PET-OMAD-S (machine-learned potential) predicts that CdZnBeS$_2$Se (#4) has a G$_H$ of 31.66 GPa, a Young's modulus (Voigt–Reuss–Hill average) of 82.70 GPa, a frequency of the highest optical mode at Γ in the computed cell of 549.3 1/cm, an alloy formation enthalpy from the Cmc21 parent compounds Be$_2$CdS$_2$Se and Zn$_2$CdS$_2$Se of 2.410 meV per atom, a ν (Hill average) of 0.306 and a polycrystalline longitudinal sound velocity of 4.952 km s⁻¹. DFT-PBEsol predicts that ordered YSb$_{0.75}$As$_{0.25}$ (#221) has a G$_H$ of 41.82 GPa, a Young's modulus (Voigt–Reuss–Hill average) of 104.4 GPa, a frequency of the highest optical mode at Γ in the computed cell of 190.6 1/cm, an alloy formation enthalpy from the Fm-3m parent compounds YSb and YAs of 39.42 meV per atom, a ν (Hill average) of 0.248 and a polycrystalline longitudinal sound velocity of 4.555 km s⁻¹. PET-OMat-S (machine-learned potential) predicts that Ti2GeSi (Amm2) has a G$_H$ of 36.31 GPa, a Young's modulus (Voigt–Reuss–Hill average) of 97.02 GPa, a frequency of the highest optical mode at Γ in the computed cell of 382.3 1/cm, a ν (Hill average) of 0.336, a polycrystalline longitudinal sound velocity of 5.629 km s⁻¹ and an isotropic aggregate V$_S$ of 2.798 km s⁻¹. PET-OMat-S+D3(BJ) (machine-learned potential) predicts that BeZn4Se5 (I-4) has a G$_H$ of 31.67 GPa, a Young's modulus (Voigt–Reuss–Hill average) of 81.84 GPa, a c$_{11}$ of 100.2 GPa, a c$_{12}$ of 43.76 GPa, a c$_{13}$ of 52.25 GPa and a c$_{33}$ of 92.98 GPa. PET-OMat-S (machine-learned potential) predicts that VCu$_2$LiSeS$_3$ (#8) has a G$_H$ of 13.89 GPa, a Young's modulus (Voigt–Reuss–Hill average) of 35.37 GPa, a frequency of the highest optical mode at Γ in the computed cell of 461.0 1/cm, an alloy formation enthalpy from the P-42m parent compounds LiCu$_2$VSe$_4$ and LiCu$_2$VS$_4$ of -2.723 meV per atom, a ν (Hill average) of 0.273 and a polycrystalline longitudinal sound velocity of 3.630 km s⁻¹. DFT-HSE06 gives GaTlAg$_2$O$_4$ (#164) a G$_H$ of 28.05 GPa, a Young's modulus (Voigt–Reuss–Hill average) of 78.30 GPa, a c$_{11}$ of 160.5 GPa, a c$_{12}$ of 88.80 GPa, a c$_{13}$ of 82.98 GPa and a c$_{33}$ of 352.2 GPa. MACE-MPA-0 (machine-learned potential) predicts that ZrPb2 (Cmcm) has a G$_H$ of 30.23 GPa, a Young's modulus (Voigt–Reuss–Hill average) of 79.56 GPa, a ν (Hill average) of 0.316, a polycrystalline longitudinal sound velocity of 3.190 km s⁻¹, an isotropic aggregate V$_S$ of 1.655 km s⁻¹ and a Debye characteristic temperature from elastic data of 187.7 K. r2SCAN+rVV10 gives PbIn$_2$GeTe$_2$ (#8) a G$_H$ of 15.37 GPa, a Young's modulus (Voigt–Reuss–Hill average) of 38.90 GPa and a ν (Hill average) of 0.265. DFT-PBEsol predicts that BaSrZnAsSb (Pm) has a G$_H$ of 15.52 GPa, a Young's modulus (Voigt–Reuss–Hill average) of 40.10 GPa, a frequency of the highest optical mode at Γ in the computed cell of 258.3 1/cm, an alloy formation enthalpy from the P21/m parent compounds Ba$_2$ZnAsSb and Sr$_2$ZnAsSb of 3.511 meV per atom, a ν (Hill average) of 0.292 and a polycrystalline longitudinal sound velocity of 3.223 km s⁻¹. PET-MAD-S 1.6 (machine-learned potential) predicts that WNb$_3$O$_6$ (#146) (remark: doubtful: the cell is unstable against strain in DFT) has a G$_H$ of 88.16 GPa, a Young's modulus (Voigt–Reuss–Hill average) of 234.2 GPa, a c$_{11}$ of 288.6 GPa, a c$_{12}$ of 178.5 GPa, a c$_{13}$ of 181.5 GPa and a c$_{33}$ of 415.1 GPa. MACE-MPA-0 (machine-learned potential) predicts that WMoSi4C6 (P3m1) has a G$_H$ of 110.9 GPa, a Young's modulus (Voigt–Reuss–Hill average) of 277.4 GPa, a c$_{11}$ of 341.8 GPa, a c$_{12}$ of 95.89 GPa, a c$_{13}$ of 105.5 GPa and a c$_{33}$ of 372.2 GPa. Stillinger-Weber (force field) gives ordered HgS$_{0.25}$Se$_{0.75}$ (#156) a G$_H$ of 20.01 GPa, a Young's modulus (Voigt–Reuss–Hill average) of 53.59 GPa, a c$_{11}$ of 83.87 GPa, a c$_{12}$ of 43.57 GPa, a c$_{13}$ of 39.21 GPa and a c$_{33}$ of 87.54 GPa.